First-principles data

In3ScO6 (R-3) by MACE-MPA-0 (machine-learned potential) => lowest optical phonon at the zone centre (negative if imaginary) 90.23 cm⁻¹
KTlCu4Nb2S8 (Pm), +1% biaxial strain in the (100) plane by DFT (r2SCAN) => energy relative to the unstrained cell 0.623 meV/atom, mean in-plane stress, positive in tension 0.406 GPa